{"formula": "potassium difluorophosphate (KPO2F2)", "sg": "Pnma, No. 62", "case": "neutral O self-interstitial (O_i), 24-atom host supercell, chemical potentials taken from the elemental phases", "xc": "HSE06", "formation energy [eV]": 2.00}
{"formula": "rubidium sodium copper phosphide (RbNa2Cu3P2)", "sg": "R-3m, No. 166", "case": "neutral Na vacancy (V_Na), 32-atom host supercell, chemical potentials taken from the elemental phases", "xc": "HSE06", "remark": "doubtful: it includes the strain energy of another functional's geometry", "formation energy [eV]": 2.01}
{"formula": "B6P2AsSb3", "sg": "P3m1", "case": "neutral Sb vacancy (site 2 of 3), 48-atom cell, from the pure elements", "xc": "r²SCAN", "formation energy [eV]": 4.35}
{"formula": "Yb-Sn compound Yb2Sn", "sg": "P63/mmc, No. 194", "case": "neutral Sn-on-Yb antisite defect (Sn_Yb) (11-fold site), 36-atom supercell, Sn-rich conditions", "xc": "r2SCAN-L", "remark": "doubtful: it includes the strain energy of another functional's geometry", "formation energy [eV]": 0.07}
{"formula": "ordered Sn0.25Si0.75", "sg": "P-4m2, No. 115", "case": "neutral Sn-on-Si antisite defect (Sn_Si) (site 3 of 5), 24-atom supercell, Sn-rich conditions", "xc": "PET-OMat-S (machine-learned potential)", "formation energy [eV]": 0.51}
{"formula": "Au-In-Sn compound Au6In2Sn", "sg": "C2/m, No. 12", "case": "neutral Au vacancy (V_Au) (next to 5 Au, 4 In and 1 Sn), 27-atom host supercell, chemical potentials taken from the elemental phases", "xc": "PET-OMat-S (machine-learned potential)", "formation energy [eV]": 0.23}
{"formula": "Sc2AgGa", "sg": "P4/mmm", "case": "neutral Ag-on-Sc antisite, 32-atom cell, from the pure elements", "xc": "vdW-DF2", "remark": "doubtful: it includes the strain energy of another functional's geometry", "formation energy [eV]": 0.78}
{"formula": "Pb8S4SeTe3", "sg": "P-1, No. 2", "case": "neutral Se-on-Pb antisite defect (Se_Pb) (site 1 of 4), 32-atom host supercell, chemical potentials taken from the elemental phases", "xc": "r2SCAN+rVV10", "remark": "doubtful: it includes the strain energy of another functional's geometry", "formation energy [eV]": 2.24}
{"formula": "Zr2CrIr2CuAl2", "sg": "P-4m2, No. 115", "case": "neutral Cr-on-Cu antisite defect (Cr_Cu), 32-atom host supercell, chemical potentials taken from the elemental phases", "xc": "PBEsol", "formation energy [eV]": 0.88}
{"formula": "Ba-Ag compound Ba2Ag", "sg": "P31m, No. 157", "case": "neutral Ba vacancy (V_Ba) (11-fold site), 27-atom supercell, Ba-rich conditions", "xc": "LDA", "remark": "doubtful: it includes the strain energy of another functional's geometry", "formation energy [eV]": 1.55}
{"formula": "TiHf5NbC7", "sg": "Cm", "case": "neutral Nb-on-Hf antisite (site 5 of 5), 42-atom cell, from the pure elements", "xc": "r2SCAN+D3(BJ)", "remark": "doubtful: it includes the strain energy of another functional's geometry", "formation energy [eV]": 0.63}
{"formula": "CoNi2Cu", "sg": "I-4m2", "case": "neutral Cu-on-Ni antisite (site 1 of 2), 36-atom cell, from the pure elements", "xc": "r²SCAN", "formation energy [eV]": 0.20}
{"formula": "Mn-Ga-Al compound MnGaAl", "sg": "P42/mmc, No. 131", "case": "neutral Ga-on-Mn antisite defect (Ga_Mn), 24-atom host supercell, chemical potentials taken from the elemental phases", "xc": "PBEsol", "formation energy [eV]": 1.09}
{"formula": "indium aluminum arsenide (In5AlAs6)", "sg": "P-1, No. 2", "case": "neutral In vacancy (V_In) (site 3 of 3), 36-atom host supercell, chemical potentials taken from the elemental phases", "xc": "r²SCAN", "formation energy [eV]": 1.41}
{"formula": "Rh-Pt compound RhPt", "sg": "P4/nmm, No. 129", "case": "neutral Rh vacancy (V_Rh), 32-atom supercell, Rh-rich conditions", "xc": "r²SCAN", "formation energy [eV]": 1.21}
{"formula": "Ca-Ag compound CaAg2", "sg": "Imma, No. 74", "case": "neutral Ca vacancy (V_Ca), 24-atom supercell, Ag-rich conditions", "xc": "r²SCAN", "formation energy [eV]": 1.58}
{"formula": "TiPt2Al", "sg": "P4/mmm", "case": "neutral Ti vacancy, 32-atom cell, from the pure elements", "xc": "HSE06", "remark": "doubtful: it includes the strain energy of another functional's geometry", "formation energy [eV]": 1.96}
{"formula": "Ba-Ca-Pd-Bi compound Ba2CaPd3Bi4", "sg": "P-4m2, No. 115", "case": "neutral Pd-on-Bi antisite defect (Pd_Bi) (site 2 of 3), 30-atom host supercell, chemical potentials taken from the elemental phases", "xc": "LDA", "remark": "doubtful: it includes the strain energy of another functional's geometry", "formation energy [eV]": 1.42}
{"formula": "Ta2Nb4C3N3", "sg": "P-3m1, No. 164", "case": "neutral Nb vacancy (V_Nb) (site 1 of 2), 48-atom host supercell, chemical potentials taken from the elemental phases", "xc": "r2SCAN+SOC", "remark": "doubtful: it includes the strain energy of another functional's geometry", "formation energy [eV]": 2.64}
{"formula": "Ca2NI", "sg": "P63/mmc, No. 194", "case": "neutral N vacancy (V_N), 32-atom host supercell, chemical potentials taken from the elemental phases", "xc": "PBEsol", "formation energy [eV]": 3.49}
{"formula": "indium gallium aluminum nitride (In6GaAlN8)", "sg": "P3m1, No. 156", "case": "neutral N vacancy (V_N) (site 3 of 4), 32-atom host supercell, chemical potentials taken from the elemental phases", "xc": "PET-OMat-S (machine-learned potential)", "formation energy [eV]": 1.27}
{"formula": "ordered MoS1.5Te0.5", "sg": "P2/m, No. 10", "case": "neutral S self-interstitial (S_i), 24-atom host supercell, chemical potentials taken from the elemental phases", "xc": "LDA", "remark": "doubtful: it includes the strain energy of another functional's geometry", "formation energy [eV]": 0.42}
{"formula": "Ca-Hf-Pt-Ga compound Ca2HfPt4Ga3", "sg": "P-4m2, No. 115", "case": "neutral Hf-on-Pt antisite defect (Hf_Pt) (site 2 of 3), 30-atom host supercell, chemical potentials taken from the elemental phases", "xc": "PET-OMat-S (machine-learned potential)", "formation energy [eV]": 1.38}
{"formula": "scandium zirconium phosphide (Sc5ZrP6)", "sg": "C2/m, No. 12", "case": "neutral Zr-on-Sc antisite defect (Zr_Sc) (site 2 of 3), 36-atom host supercell, chemical potentials taken from the elemental phases", "xc": "LDA", "remark": "doubtful: it includes the strain energy of another functional's geometry", "formation energy [eV]": 0.12}
{"formula": "yttrium gold aluminum silicide (Y3AuAl3Si2)", "sg": "P31m, No. 157", "case": "neutral Si vacancy (V_Si), 27-atom host supercell, chemical potentials taken from the elemental phases", "xc": "PET-OMat-S (machine-learned potential)", "formation energy [eV]": 2.07}
{"formula": "Ba-Pd-Au compound Ba3Pd4Au4", "sg": "I-42m, No. 121", "case": "neutral Au vacancy (V_Au), 33-atom host supercell, chemical potentials taken from the elemental phases", "xc": "r2SCAN+SOC", "remark": "doubtful: it includes the strain energy of another functional's geometry", "formation energy [eV]": 1.32}
{"formula": "palladium germanide (Pd8Ge)", "sg": "I4/mmm, No. 139", "case": "neutral Ge-on-Pd antisite defect (Ge_Pd) (next to 2 Ge and 10 Pd), 27-atom supercell, Pd-rich conditions", "xc": "PET-OMAD-S (machine-learned potential)", "formation energy [eV]": 0.13}
{"formula": "La-Ir-Zn compound LaIrZn", "sg": "Pnma, No. 62", "case": "neutral La vacancy (V_La), 24-atom host supercell, chemical potentials taken from the elemental phases", "xc": "SevenNet-l3i5 (machine-learned potential)", "formation energy [eV]": 3.13}
{"formula": "tetragonal GeP", "sg": "I4mm", "case": "neutral P interstitial, 32-atom cell, P-rich", "xc": "r²SCAN", "remark": "doubtful", "formation energy [eV]": 2.78}
{"formula": "InAl5P2As4", "sg": "P3m1, No. 156", "case": "neutral Al-on-In antisite defect (Al_In), 48-atom host supercell, chemical potentials taken from the elemental phases", "xc": "HSE06", "remark": "doubtful: it includes the strain energy of another functional's geometry", "formation energy [eV]": -0.85}
{"formula": "Ca-Rh-Ni compound Ca2Rh3Ni", "sg": "R-3m, No. 166", "case": "neutral H interstitial (H_i), 24-atom host supercell, chemical potentials taken from the elemental phases", "xc": "r²SCAN", "formation energy [eV]": -0.29}
{"formula": "InGaPSb", "sg": "Pmm2, No. 25", "case": "neutral Ga vacancy (V_Ga) (next to 2 P and 2 Sb), 32-atom host supercell, chemical potentials taken from the elemental phases", "xc": "r2SCAN+SOC", "remark": "doubtful: it includes the strain energy of another functional's geometry", "formation energy [eV]": 2.48}